We ran PBEsol ΔSCF on r2SCAN+rVV10 geometries on an S atom (bonded to 2 H, and to Si of the surface) of intact adsorbed H2S on bare β-Si₃N₄ (101̄0) surface (coverage 0.76 per nm²) (remark: its lab check passed, but had no case like this; less sure, as electrons probably drifted into a level that the hole pulls down) and found that its core-level S 2p3/2 binding energy (from the vacuum level of the adsorbate-free surface, calibrated to one measured line) is 171.87 eV. When a surface S atom (bonded to 3 Zn; accepting an H bond from O; 2.0 Å below the adsorbate-free surface's top heavy atom) beside reacted atomic O (turned into OH (with H from the slab, on S)) on zinc-blende ZnS(110) with one H₂S per top-layer Zn, one third dissociated to SH + H (coverage 0.82 per nm²) is calculated with HSE06 ΔSCF on r2SCAN+rVV10 geometries (remark: its lab check passed, but had no case like this; the surface is metastable, as it has a lower form; other products may be lower), the core-level S 2p3/2 binding energy (from the vacuum level of the adsorbate-free surface, calibrated to one measured line) is 166.05 eV and the core-level S 2p3/2 binding-energy shift (relative to the substrate's own line) is -0.31 eV.